{"formula": "CoPt3Ni4", "sg": "P4/mmm", "xc": "r2SCAN", "magnetic moment per atom [μ_B/atom]": 0.77}
{"formula": "MnIr5Al4", "sg": "P4/mmm", "xc": "LDA", "magnetic moment per atom [μ_B/atom]": 0.43}
{"formula": "Cr3GaTiSe8", "sg": "R3m", "case": "spins up-up-down", "xc": "MGGAC", "magnetic moment per atom [μ_B/atom]": 0.23}
{"formula": "MnGe2", "sg": "I4/mcm", "xc": "HSE06", "magnetic moment per atom [μ_B/atom]": 0.80}
{"formula": "Rb2NaFeH6", "sg": "P-3m1", "xc": "PBEsol+SOC", "magnetic moment per atom [μ_B/atom]": 0.10}
{"formula": "PuGe2", "sg": "C2/c", "case": "+2.25% uniaxial strain along [001]", "xc": "LDA", "magnetic moment per atom [μ_B/atom]": 0.00}
{"formula": "NiTa2F12", "sg": "P-1", "xc": "HSE06", "magnetic moment per atom [μ_B/atom]": 0.13}
{"formula": "CoCl2", "sg": "P-3m1", "xc": "LDA+U", "magnetic moment per atom [μ_B/atom]": 1.00}
{"formula": "Co6PtGe4", "sg": "P3m1", "case": "(0001) in-plane biaxial strain of -3%", "xc": "HSE06", "remark": "doubtful: the cell isn't fully relaxed", "magnetic moment per atom [μ_B/atom]": 0.73}
{"formula": "Ba2MnTeO6", "sg": "P4/mmm", "case": "P4/mmm chemical order, 67% hetero-pairs", "xc": "r2SCAN", "magnetic moment per atom [μ_B/atom]": 0.45}
{"formula": "Sc3Ag3VTe8", "sg": "R-3m", "xc": "r2SCAN", "magnetic moment per atom [μ_B/atom]": 0.11}
{"formula": "MnRh5Ni2", "sg": "I4/mmm", "xc": "PBEsol", "magnetic moment per atom [μ_B/atom]": 0.17}
{"formula": "AgFe2SbTe4", "sg": "Aem2", "xc": "r2SCAN", "remark": "not the ground state", "magnetic moment per atom [μ_B/atom]": 0.91}
{"formula": "Ti2FeN", "sg": "P63/mmc", "xc": "PBEsol+SOC", "magnetic moment per atom [μ_B/atom]": 0.14}
{"formula": "Mn2Pd4InSn", "sg": "R-3m", "case": "antiferromagnetic order between adjacent (10-10) planes", "xc": "vdW-DF-cx", "magnetic moment per atom [μ_B/atom]": 0.00}
{"formula": "CoAg4Al3", "sg": "R3m", "case": "ferromagnetically ordered", "xc": "PBEsol", "magnetic moment per atom [μ_B/atom]": 0.07}
{"formula": "NaRuO3", "sg": "R-3c", "xc": "mBEEF", "remark": "not the ground state", "magnetic moment per atom [μ_B/atom]": 0.44}
{"formula": "IrF4", "sg": "Fdd2", "xc": "SCAN", "remark": "doubtful: the smearing may have much effect on the result", "magnetic moment per atom [μ_B/atom]": 0.20}
{"formula": "Ba2CoB2O6", "sg": "R-3m", "case": "(0001) in-plane biaxial strain of +2.4%", "xc": "mBEEF", "magnetic moment per atom [μ_B/atom]": 0.27}
{"formula": "CsVAs2O7", "sg": "C2", "case": "+4.5% (010) biaxial strain, out-of-plane dimension fixed", "xc": "PBEsol", "magnetic moment per atom [μ_B/atom]": 0.18}
{"formula": "C26H12Br4FeO2S12", "sg": "C2/c", "case": "+1% biaxial strain in the (001) plane", "xc": "r2SCAN", "magnetic moment per atom [μ_B/atom]": 0.09}
{"formula": "CsKUBr6", "sg": "F-43m", "case": "+1.5% (111) biaxial strain, out-of-plane dimension fixed", "xc": "PBEsol", "magnetic moment per atom [μ_B/atom]": 0.22}
{"formula": "VSn3Se8", "sg": "P-3m1", "xc": "LDA", "magnetic moment per atom [μ_B/atom]": 0.10}
{"formula": "Ti2Cu3", "sg": "I4/mmm", "case": "+1.5% shear strain between [001] and [100]", "xc": "r2SCAN", "magnetic moment per atom [μ_B/atom]": 0.28}
{"formula": "Mn3Fe6Co2Ni4", "sg": "P-1", "xc": "r2SCAN", "magnetic moment per atom [μ_B/atom]": 2.23}
{"formula": "PdNi2In", "sg": "P4/mmm", "xc": "r2SCAN", "magnetic moment per atom [μ_B/atom]": 0.20}
{"formula": "CsOsF6", "sg": "R-3m", "case": "-0.5% axial strain in the [1-100] direction", "xc": "HSE06", "magnetic moment per atom [μ_B/atom]": 0.38}
{"formula": "HfFeNi6", "sg": "P4/mmm", "case": "+2% axial strain in the [001] direction", "xc": "PBEsol", "magnetic moment per atom [μ_B/atom]": 0.59}
{"formula": "Sr2Ag2CoO2Se2", "sg": "I4/mmm", "xc": "PBEsol", "magnetic moment per atom [μ_B/atom]": 0.26}
{"formula": "Ta2Co7", "sg": "C2/m", "xc": "PBEsol", "remark": "doubtful: it relaxed to a cell whose proportions differ from the given one's by over 8%", "magnetic moment per atom [μ_B/atom]": 0.69}
{"formula": "LaCoGe", "sg": "P4/nmm", "case": "-2.25% (001) biaxial strain, out-of-plane dimension fixed", "xc": "HSE06", "magnetic moment per atom [μ_B/atom]": 0.14}
{"formula": "VBr3", "sg": "C2/m", "case": "on the lattice of VCl3", "xc": "HSE06+D3(BJ)", "magnetic moment per atom [μ_B/atom]": 0.50}